Th2Pd2In(100) (P4/mbm) (11.7 Å thick film) was studied in PBEsol, where its surface energy per unit area equals 1.65 J/m².